{"compound": "MoZrCN", "space_group": "P4mm", "method": "PET-OMat-S (machine-learned potential)", "wavenumber of the lowest-lying optical phonon at the Brillouin zone centre (negative if imaginary) [cm-1]": -162.9}
{"compound": "CoRuAl", "space_group": "P3m1", "method": "PBEsol", "wavenumber of the lowest-lying optical phonon at the Brillouin zone centre (negative if imaginary) [cm-1]": 75.54}
{"compound": "V2Cu", "space_group": "Fmmm", "method": "MACE-MPA-0 (machine-learned potential)", "wavenumber of the lowest-lying optical phonon at the Brillouin zone centre (negative if imaginary) [cm-1]": 104.7}
{"compound": "Ti3Ru2In3", "space_group": "P-62m", "method": "SevenNet-0 (machine-learned potential)", "wavenumber of the lowest-lying optical phonon at the Brillouin zone centre (negative if imaginary) [cm-1]": 49.36}
{"compound": "Pt6Cu2Zn", "space_group": "Fmmm", "method": "PET-OMat-S (machine-learned potential)", "wavenumber of the lowest-lying optical phonon at the Brillouin zone centre (negative if imaginary) [cm-1]": 87.55}
{"compound": "K4WO5", "space_group": "I4", "method": "PBEsol", "wavenumber of the lowest-lying optical phonon at the Brillouin zone centre (negative if imaginary) [cm-1]": 74.69, "direction-averaged optical dielectric constant": 3.004, "orientationally averaged refractive index in the long-wavelength limit": 1.733, "optical birefringence (extraordinary minus ordinary)": -0.109}
{"compound": "AgBiF4", "space_group": "Pmn2_1", "method": "PET-MAD-S 1.6 (machine-learned potential)", "wavenumber of the lowest-lying optical phonon at the Brillouin zone centre (negative if imaginary) [cm-1]": 28.35}
{"compound": "C10H2I2O2S2", "space_group": "P2_1/c", "system": "4.5 GPa", "method": "CHGNet 0.3.0+D3(BJ) (machine-learned potential)", "wavenumber of the lowest-lying optical phonon at the Brillouin zone centre (negative if imaginary) [cm-1]": -26.14}
{"compound": "Ta4GaGeC2", "space_group": "P-6m2", "method": "MACE-MPA-0 (machine-learned potential)", "wavenumber of the lowest-lying optical phonon at the Brillouin zone centre (negative if imaginary) [cm-1]": 60.27}
{"compound": "Ca2TaIr4Si3", "space_group": "P-4m2", "method": "PBEsol", "wavenumber of the lowest-lying optical phonon at the Brillouin zone centre (negative if imaginary) [cm-1]": 57.78}
{"compound": "LaCuF6", "space_group": "R-3", "method": "SevenNet-l3i5 (machine-learned potential)", "remark": "doubtful: it relaxed to a cell whose proportions differ from the given one's by over 8%", "wavenumber of the lowest-lying optical phonon at the Brillouin zone centre (negative if imaginary) [cm-1]": 58.73}
{"compound": "PdNi2Cd", "space_group": "P4/mmm", "method": "PET-OMat-S (machine-learned potential)", "wavenumber of the lowest-lying optical phonon at the Brillouin zone centre (negative if imaginary) [cm-1]": 108.6}
{"compound": "Y5CoHg4", "space_group": "P4/mmm", "method": "PET-OMat-S (machine-learned potential)", "wavenumber of the lowest-lying optical phonon at the Brillouin zone centre (negative if imaginary) [cm-1]": 27.01}
{"compound": "CsHgZnSe2", "space_group": "Cmme", "method": "MACE-MPA-0 (machine-learned potential)", "wavenumber of the lowest-lying optical phonon at the Brillouin zone centre (negative if imaginary) [cm-1]": -79.25}
{"compound": "molybdenum(VI) oxide (MoO3)", "space_group": "P6/mmm", "method": "MACE-MPA-0 (machine-learned potential)", "wavenumber of the lowest-lying optical phonon at the Brillouin zone centre (negative if imaginary) [cm-1]": -233.4}
{"compound": "Fe2Co2Pd3", "space_group": "R3m", "method": "MACE-MPA-0 (machine-learned potential)", "wavenumber of the lowest-lying optical phonon at the Brillouin zone centre (negative if imaginary) [cm-1]": 49.10}
{"compound": "Sc3AsS3", "space_group": "P21/m", "method": "PET-MAD-S 1.6 (machine-learned potential)", "wavenumber of the lowest-lying optical phonon at the Brillouin zone centre (negative if imaginary) [cm-1]": 65.52}
{"compound": "SrCuSb", "space_group": "P4/nmm", "method": "PBEsol", "remark": "doubtful: differences from other cells or methods may come from unequal k-meshes, smearings or other settings", "wavenumber of the lowest-lying optical phonon at the Brillouin zone centre (negative if imaginary) [cm-1]": 42.87}
{"compound": "RuAu4Cu3", "space_group": "Pmmm", "method": "PBEsol", "wavenumber of the lowest-lying optical phonon at the Brillouin zone centre (negative if imaginary) [cm-1]": -33.21}
{"compound": "Y3Fe3Sn", "space_group": "Cmcm", "method": "r²SCAN", "remark": "doubtful", "wavenumber of the lowest-lying optical phonon at the Brillouin zone centre (negative if imaginary) [cm-1]": 42.12}
{"compound": "Sc3CoSn3Ge2", "space_group": "P-62m", "method": "PET-OMat-S (machine-learned potential)", "wavenumber of the lowest-lying optical phonon at the Brillouin zone centre (negative if imaginary) [cm-1]": 28.35}
{"compound": "Cr3Zn", "space_group": "Cmmm", "method": "PBEsol", "wavenumber of the lowest-lying optical phonon at the Brillouin zone centre (negative if imaginary) [cm-1]": 58.84}
{"compound": "Cu2ZnTiS2Se2", "space_group": "P1", "method": "PET-OMat-S (machine-learned potential)", "wavenumber of the lowest-lying optical phonon at the Brillouin zone centre (negative if imaginary) [cm-1]": 62.14}
{"compound": "SrMg2La", "space_group": "Fm-3m", "method": "WC", "wavenumber of the lowest-lying optical phonon at the Brillouin zone centre (negative if imaginary) [cm-1]": 106.7}
{"compound": "γ-zirconium monohydride", "space_group": "P4_2/mmc", "method": "r²SCAN", "wavenumber of the lowest-lying optical phonon at the Brillouin zone centre (negative if imaginary) [cm-1]": 150.4}
{"compound": "In2Al4As5P", "space_group": "P3m1", "method": "PBEsol", "wavenumber of the lowest-lying optical phonon at the Brillouin zone centre (negative if imaginary) [cm-1]": 32.49}
{"compound": "HgSbTe2", "space_group": "Amm2", "method": "PET-MAD-S 1.6 (machine-learned potential)", "wavenumber of the lowest-lying optical phonon at the Brillouin zone centre (negative if imaginary) [cm-1]": -34.57}
{"compound": "SrMn2F6", "space_group": "P-31m", "method": "PET-OMat-S (machine-learned potential)", "wavenumber of the lowest-lying optical phonon at the Brillouin zone centre (negative if imaginary) [cm-1]": 96.93}
{"compound": "Hf3Te2Se", "space_group": "R32", "method": "PBEsol", "wavenumber of the lowest-lying optical phonon at the Brillouin zone centre (negative if imaginary) [cm-1]": 91.38}
{"compound": "YBiCu2Te4", "space_group": "P2/m", "method": "MACE-MPA-0+D3(BJ) (machine-learned potential)", "wavenumber of the lowest-lying optical phonon at the Brillouin zone centre (negative if imaginary) [cm-1]": 22.61}
{"compound": "CaLaAg", "space_group": "I4mm", "method": "SevenNet-l3i5 (machine-learned potential)", "wavenumber of the lowest-lying optical phonon at the Brillouin zone centre (negative if imaginary) [cm-1]": 76.91}
{"compound": "In2SSeTe", "space_group": "Pm", "method": "PET-OMat-S+D3(BJ) (machine-learned potential)", "wavenumber of the lowest-lying optical phonon at the Brillouin zone centre (negative if imaginary) [cm-1]": 29.14}